First-principles data

According to DFT-r2SCAN, Ni5Co [No. 189] has a volume of 10.5 Å³/atom. According to SevenNet-l3i5 (machine-learned potential), AlLuY2O6 [No. 148] has a volume of 12.3 Å³/atom. At the DFT-HSE06 level, ordered AlSnSe1.5S0.5 [No. 42] (-4.5% [010] uniaxial strain) shows a volume of 25.4 Å³/atom. According to vdW-DF-C09, Al2Pt2VTa [No. 115] has a volume of 17.5 Å³/atom.